First-principles data

crystal  functional  remark  base-10 logarithm of the forward reaction rate constant in s⁻¹ at 200 °C  base-10 logarithm of the forward reaction rate constant in s⁻¹ at 300 °C  base-10 logarithm of the forward reaction rate constant in s⁻¹ at 400 °C  log10 of the reverse rate constant in s⁻¹ at 300 °C, per site at unit coverages
decomposition CH2OH* → CHOH* + H* over Si-terminated IrSi(011), indexed with b < a < c  harmonic transition-state theory on optB88-vdW//rev-vdW-DF2  the same calculation in rev-vdW-DF2 missed its lab check on barriers  8.3  9.2  9.8  10.0
dissociation of adsorbed SiBr2N(CH3)2 into SiBrN(CH3)2* and Br* on Si-terminated NbSi2(10-12)  harmonic transition-state theory on rev-vdW-DF2  this method missed its lab check on barriers  9.7  10.2  10.6  5.2